Task: estimate the HSE06 hybrid DFT result for the (001) facet of C₂H₃KS₃ [P2₁/c, no. 14] (outermost layer S, subsurface H, from the bulk band edges).
Answer: ionization potential 6.00 eV

Q: What does r2SCAN with HSE06 band edges give for N on S's site in NaCuTiS3 [Pnma] (site 4c at 0.09 0.25 0.57, in the growth that favours it most)?
A: The formation energy with Fermi level at valence band top (charge +1) is 2.08 eV, the formation energy with Fermi level at valence band top (charge 0) is 1.71 eV and the formation energy with Fermi level at valence band top (charge -1) is 1.78 eV.

Q: What does r2SCAN+rVV10 with HSE06 band edges give for a substitutional O impurity at the F site (OF) in C₂₂H₈F₈ [P1̄, no. 2] (site 2i at 0.24 0.8 0.23)?
A: The transition level above valence band (0/-1) is 1.66 eV and the transition level below conduction band (0/-1) is 1.77 eV.

Task: estimate the HSE06 hybrid DFT result for a substitutional C impurity at the P site (CP) in CdGa₄P₄S [R3m, no. 160] (site 3a at 0 0 0.25).
Answer: transition level above valence band (0/-1) 0.06 eV and transition level below conduction band (0/-1) 2.30 eV